Simulation summary

| formula | space group | case | experiment | functional | result |
|---|---|---|---|---|---|
| GaScAl2O6 | Imm2 | F substituting for O (next to 2 Al and 1 Sc), 1 in 24 | - | DFT (r2SCAN) | cell parameter a 5.178 Å; unit-cell edge length b 7.432 Å; lattice parameter c 4.890 Å; average distance from the impurity site to the 3 nearest atoms 2.099 Å; per-atom volume change ΔV/V_0 0.896 % |
| rock salt HfC | - | - | a = 4.64 Å | DFT (LDA) | cell parameter a 4.577 Å |